At the PBEsol level, P migration along the fcc Ir Σ11 (113)[1-10] symmetric tilt GB (remark: the same calculation in r2SCAN missed its lab check) shows a migration energy of the P–vacancy pair on Ir sites along [1-10] of 1.87 eV, a migration energy of the P–vacancy pair on Ir sites along [33-2] of 2.18 eV, an Em(P_i) along [1-10], interstitial or interstitialcy of 2.42 eV and an Em(P_i) along [33-2], interstitial or interstitialcy of 3.15 eV.